First-principles data

HfMo2 (P63/mmc) was studied in r2SCAN, where its Hf 5d contribution to N(E$_{F}$) in states per eV per Hf atom equals 0.46 and its Mo 4d contribution to N(E$_{F}$) in states per eV per Mo atom equals 0.48.
Within r2SCAN, hexagonal Zn (P6$_{3}$/mmc) is found to have a Zn 3d contribution to N(E$_{F}$) in states per eV per Zn atom of 0.004.
cubic La-Sc-Ag-In compound LaScAgIn (F-43m) was studied in r2SCAN, where its La 5d contribution to N(E$_{F}$) in states per eV per La atom equals 1.13, its La 4f contribution to N(E$_{F}$) in states per eV per La atom equals 0.070, its Sc 3d contribution to N(E$_{F}$) in states per eV per Sc atom equals 1.50, its Ag 4d contribution to N(E$_{F}$) in states per eV per Ag atom equals 0.089, its In 5s contribution to N(E$_{F}$) in states per eV per In atom equals 0.015 and its In 5p contribution to N(E$_{F}$) in states per eV per In atom equals 0.14.
Within r2SCAN, monoclinic CuSr$_{2}$AsN (P2$_{1}$/m) is found to have a Sr 4d contribution to N(E$_{F}$) in states per eV per Sr atom of 0.14, a Cu 3d contribution to N(E$_{F}$) in states per eV per Cu atom of 0.44, an As 4s contribution to N(E$_{F}$) in states per eV per As atom of 0.025, an As 4p contribution to N(E$_{F}$) in states per eV per As atom of 0.56 and a N 2p contribution to N(E$_{F}$) in states per eV per N atom of 0.64.
orthorhombic La$_{2}$GeSi (Pmc2$_{1}$) was studied in r2SCAN, where its La 5d contribution to N(E$_{F}$) in states per eV per La atom equals 0.98, its La 4f contribution to N(E$_{F}$) in states per eV per La atom equals 0.083, its Ge 4s contribution to N(E$_{F}$) in states per eV per Ge atom equals 0.034, its Ge 4p contribution to N(E$_{F}$) in states per eV per Ge atom equals 0.23 and its Si 3p contribution to N(E$_{F}$) in states per eV per Si atom equals 0.23.
rhombohedral Sc-Ru-Zn-Ga compound Sc$_{4}$RuZnGa$_{2}$ (R-3m) was studied in r2SCAN, where its Sc 3d contribution to N(E$_{F}$) in states per eV per Sc atom equals 0.59, its Ru 4d contribution to N(E$_{F}$) in states per eV per Ru atom equals 0.33, its Zn 3d contribution to N(E$_{F}$) in states per eV per Zn atom equals 0.011, its Ga 4s contribution to N(E$_{F}$) in states per eV per Ga atom equals 0.025 and its Ga 4p contribution to N(E$_{F}$) in states per eV per Ga atom equals 0.16.
monoclinic Ca$_{15}$NiIr$_{4}$O$_{24}$ (calcium nickel iridium oxide) (C2) was studied in r2SCAN+U, where its Ca 3d contribution to N(E$_{F}$) in states per eV per Ca atom equals 0.022, its Ni 3d contribution to N(E$_{F}$) in states per eV per Ni atom equals 0.019, its Ir 5d contribution to N(E$_{F}$) in states per eV per Ir atom equals 1.18 and its O 2p contribution to N(E$_{F}$) in states per eV per O atom equals 0.13.
Within r2SCAN, orthorhombic Y-Rh-Al compound Y$_{2}$Rh$_{3}$Al$_{5}$ (Cmc2$_{1}$) is found to have an Y 4d contribution to N(E$_{F}$) in states per eV per Y atom of 0.62, a Rh 4d contribution to N(E$_{F}$) in states per eV per Rh atom of 0.38 and an Al 3p contribution to N(E$_{F}$) in states per eV per Al atom of 0.39.
Within r2SCAN, tetragonal Y-Co-Ga compound Y$_{2}$CoGa$_{8}$ (P4/mmm) is found to have an Y 4d contribution to N(E$_{F}$) in states per eV per Y atom of 0.36, a Co 3d contribution to N(E$_{F}$) in states per eV per Co atom of 0.65, a Ga 4s contribution to N(E$_{F}$) in states per eV per Ga atom of 0.066 and a Ga 4p contribution to N(E$_{F}$) in states per eV per Ga atom of 0.20.
Within r2SCAN+rVV10, La6P2TeSe3 (C2/m) is found to have a La 5d contribution to N(E$_{F}$) in states per eV per La atom of 0.57, a La 4f contribution to N(E$_{F}$) in states per eV per La atom of 0.11, a P 3p contribution to N(E$_{F}$) in states per eV per P atom of 0.057, a Te 5s contribution to N(E$_{F}$) in states per eV per Te atom of 0.002, a Te 5p contribution to N(E$_{F}$) in states per eV per Te atom of 0.048 and a Se 4p contribution to N(E$_{F}$) in states per eV per Se atom of 0.054.
orthorhombic Sc-Pd-Ga compound Sc$_{5}$Pd$_{6}$Ga (Immm) was studied in r2SCAN, where its Sc 3d contribution to N(E$_{F}$) in states per eV per Sc atom equals 0.64, its Pd 4d contribution to N(E$_{F}$) in states per eV per Pd atom equals 0.19, its Ga 4s contribution to N(E$_{F}$) in states per eV per Ga atom equals 0.081 and its Ga 4p contribution to N(E$_{F}$) in states per eV per Ga atom equals 0.52.
Within r2SCAN+rVV10, orthorhombic Sr-Ca-Bi compound SrCaBi$_{3}$ (Pnna) is found to have a Sr 4d contribution to N(E$_{F}$) in states per eV per Sr atom of 0.13, a Ca 3d contribution to N(E$_{F}$) in states per eV per Ca atom of 0.10, a Bi 6s contribution to N(E$_{F}$) in states per eV per Bi atom of 0.025 and a Bi 6p contribution to N(E$_{F}$) in states per eV per Bi atom of 0.30.
Within r2SCAN, tetragonal Ca-Ir-Ga compound CaIr$_{2}$Ga$_{2}$ (I4/mmm) is found to have a Ca 3d contribution to N(E$_{F}$) in states per eV per Ca atom of 0.10, an Ir 5d contribution to N(E$_{F}$) in states per eV per Ir atom of 0.38, a Ga 4s contribution to N(E$_{F}$) in states per eV per Ga atom of 0.031 and a Ga 4p contribution to N(E$_{F}$) in states per eV per Ga atom of 0.24.
Within r2SCAN, orthorhombic La-Au-Ga compound La$_{2}$Au$_{3}$Ga$_{2}$ (Cmcm) is found to have a La 5d contribution to N(E$_{F}$) in states per eV per La atom of 0.95, a La 4f contribution to N(E$_{F}$) in states per eV per La atom of 0.13, an Au 5d contribution to N(E$_{F}$) in states per eV per Au atom of 0.075, a Ga 4s contribution to N(E$_{F}$) in states per eV per Ga atom of 0.049 and a Ga 4p contribution to N(E$_{F}$) in states per eV per Ga atom of 0.41.
Within r2SCAN, hexagonal Zr-Ni-Rh-Zn compound Zr$_{3}$NiRh$_{2}$Zn$_{3}$ (P-62m) is found to have a Zr 4d contribution to N(E$_{F}$) in states per eV per Zr atom of 1.04, a Ni 3d contribution to N(E$_{F}$) in states per eV per Ni atom of 0.40, a Rh 4d contribution to N(E$_{F}$) in states per eV per Rh atom of 0.32 and a Zn 3d contribution to N(E$_{F}$) in states per eV per Zn atom of 0.012.
Within r2SCAN, tetragonal Ca-Ag-Sn compound CaAgSn$_{2}$ (I4/mmm) is found to have a Ca 3d contribution to N(E$_{F}$) in states per eV per Ca atom of 0.22, an Ag 4d contribution to N(E$_{F}$) in states per eV per Ag atom of 0.029, a Sn 5s contribution to N(E$_{F}$) in states per eV per Sn atom of 0.050 and a Sn 5p contribution to N(E$_{F}$) in states per eV per Sn atom of 0.28.
Within r2SCAN, monoclinic Cu$_{2}$Se$_{3}$S (Pm) is found to have a Cu 3d contribution to N(E$_{F}$) in states per eV per Cu atom of 0.38, a Se 4p contribution to N(E$_{F}$) in states per eV per Se atom of 0.49 and a S 3p contribution to N(E$_{F}$) in states per eV per S atom of 0.41.
orthorhombic La$_{3}$Al$_{4}$Si$_{4}$ (lanthanum aluminum silicide) (Immm) was studied in r2SCAN, where its La 5d contribution to N(E$_{F}$) in states per eV per La atom equals 0.65, its La 4f contribution to N(E$_{F}$) in states per eV per La atom equals 0.17, its Al 3p contribution to N(E$_{F}$) in states per eV per Al atom equals 0.26 and its Si 3p contribution to N(E$_{F}$) in states per eV per Si atom equals 0.20.
TiIrCuZn (I-4m2) was studied in r2SCAN, where its Ti 3d contribution to N(E$_{F}$) in states per eV per Ti atom equals 0.78, its Ir 5d contribution to N(E$_{F}$) in states per eV per Ir atom equals 0.29, its Cu 3d contribution to N(E$_{F}$) in states per eV per Cu atom equals 0.16 and its Zn 3d contribution to N(E$_{F}$) in states per eV per Zn atom equals 0.012.
Within r2SCAN, orthorhombic YVB$_{4}$ (yttrium vanadium boride) (Pbam) is found to have an Y 4d contribution to N(E$_{F}$) in states per eV per Y atom of 0.19, a V 3d contribution to N(E$_{F}$) in states per eV per V atom of 0.61 and a B 2p contribution to N(E$_{F}$) in states per eV per B atom of 0.052.
rhombohedral Ba-Ag-Au compound BaAg$_{2}$Au (R3m) was studied in r2SCAN, where its Ba 5d contribution to N(E$_{F}$) in states per eV per Ba atom equals 0.45, its Ag 4d contribution to N(E$_{F}$) in states per eV per Ag atom equals 0.029 and its Au 5d contribution to N(E$_{F}$) in states per eV per Au atom equals 0.049.
Within r2SCAN, orthorhombic Zr$_{2}$ZnSi (zirconium zinc silicide) (Amm2) is found to have a Zr 4d contribution to N(E$_{F}$) in states per eV per Zr atom of 0.97, a Zn 3d contribution to N(E$_{F}$) in states per eV per Zn atom of 0.026 and a Si 3p contribution to N(E$_{F}$) in states per eV per Si atom of 0.056.
tetragonal La-Ag-Al compound La$_{3}$AgAl$_{2}$ (P4/mmm) was studied in r2SCAN, where its La 5d contribution to N(E$_{F}$) in states per eV per La atom equals 0.67, its La 4f contribution to N(E$_{F}$) in states per eV per La atom equals 0.081, its Ag 4d contribution to N(E$_{F}$) in states per eV per Ag atom equals 0.044 and its Al 3p contribution to N(E$_{F}$) in states per eV per Al atom equals 0.32.
Within r2SCAN, tetragonal Sc-Zr-Ru compound Sc$_{4}$ZrRu (P4/mmm) is found to have a Sc 3d contribution to N(E$_{F}$) in states per eV per Sc atom of 0.80, a Zr 4d contribution to N(E$_{F}$) in states per eV per Zr atom of 1.10 and a Ru 4d contribution to N(E$_{F}$) in states per eV per Ru atom of 0.11.